DFT results

Within optB88-vdW//r2SCAN+rVV10, H2 adsorbed on amorphous WO3 with 4.1 OH per nm² (a model of tungsten's native oxide), carrying the product of O-H* + Mo(MeCp)(CO)2(NO) → O-Mo(CO)2(NO)* + MeCpH (A = 1.46 nm² per cell) (remark: not checked against measurements; includes a rearrangement of the surface; one patch of a glass that a learned potential made; the precursor's own reaction is doubtful) is found to have an energy change on adsorption of the intact molecule (negative if bound) of -0.35 eV.